Simulation summary

Cu in Fm-3m, #225, atomic H adsorbate on the (111)-oriented surface, unreconstructed (557) vicinal, 12.4 Å wide terraces separated by A steps (close-packed, square microfacets), H in mid-terrace fcc hollows with 3 bonds to terrace Cu, H–H spacing 7.6 Å parallel to the steps / PBEsol (remark: converged only to about 0.04 eV) / WF shift vs. the pristine surface: 0.03 eV
aqueous species NiF2(OH)(H2O)3⁻, distorted octahedral, triplet / B3LYP-D4/C-PCM with no outer waters / O–H bond length of the H with the most positive partial charge: 0.971 angstrom / zero-point energy: 231.1 kJ mol⁻¹ / coordination number of nickel: 6
W in Im-3m, #229, freestanding 1.35-nm-thick (110)-oriented thin film, 6 atomic layers thick, [1-1-1] transport at 300 K, states projected onto atom-centered spheres / r2SCAN / G_layer/G_total (ballistic, layer 1 from the top): 25.2 % / G_layer/G_total (ballistic, layer 2 from the top): 11.9 % / G_layer/G_total (ballistic, layer 3 from the top): 12.9 %
bare β-Si3N4(0001), surface N atom (bonded to Si, and to W of the adsorbate; 0.1 Å below the adsorbate-free surface's top heavy atom) beside reacted WF6 (split into F4W (on N and Si) and 2 × F (on Si)), coverage 0.67 per nm² / r²SCAN on r²SCAN+rVV10 geometries (remark: the surface is metastable, as it has a lower form; other products may be lower) / initial-state Bader charge of N (no core hole): -1.32 e
clean RuAl(110), surface Ru atom (bonded to H, 6 Al and 4 Ru, and to C and N of the adsorbate; 0.2 Å above the adsorbate-free surface's top heavy atom) beside reacted Ta(NMe2)5 (split into C8H24N4Ta (on Al and Ru), C2H5N (on Al and Ru) and H (on Ru)), adsorbed at an areal density of 1.00/nm² / r²SCAN ΔSCF on r²SCAN+rVV10 geometries (remark: its lab check passed, but had no case like this; other products may be lower) / Ru 3d5/2 binding energy shift relative to the substrate peak: 0.96 eV / initial-state part of BE(Ru 3d5/2) − BE(substrate Ru 3d5/2): 0.77 eV / Ru 3d5/2 core-level shift from the substrate line (final-state part only): 0.19 eV
Rh in Fm-3m, #225, (243) facet, unreconstructed (111) vicinal / r²SCAN+rVV10 on rescaled PBEsol geometries (remark: not checked against measurements; run without spin, though a magnetic state lies lower) / γ_surf: 2.96 J/m²
4H-SiC in P63mc, Mg on C's site, on the 2a site with 4 Si neighbours at a mean 1.89 Å, with the pure elements as reservoirs / r²SCAN with HSE06 band edges (remark: not checked against measurements) / midgap formation energy: 8.51 eV / energetically most favorable charge state, Fermi level halfway between VBM and CBM: 2 e
the gas-phase dissociative ionization e⁻ + GeMe3(SiH3) → GeMe3⁺ + SiH3 + 2 e⁻ / CCSD(T)//ωB97X-D3(BJ) (remark: not checked against measurements) / thermodynamic energy threshold E_thr at 0 K: 9.51 eV